DFT results

La2AuAl7 (P4mm), neutral Au vacancy, 40-atom cell by r2SCAN → DOS within ~0.4 eV of EF 0.346 states/eV per atom